First-principles data

We ran r2SCAN+rVV10 on a surface Zr atom (bonded to 6 O, and to O of the adsorbate; 1.6 Å below the adsorbate-free surface's top heavy atom; one of 2 alike) beside intact adsorbed hexafluoroacetylacetone (enol) on hydroxylated monoclinic ZrO₂ (1̄11) facet with 4.5 μ-OH groups per nm² (coverage = 0.75/nm2) (remark: at best metastable, as a reacted form is lower; a bond of the surface opens) and found that its shortest bond length Zr-O is 2.01 Å, its longest bond length Zr-O is 2.31 Å and its bond length Zr-O (to the adsorbate) is 2.64 Å.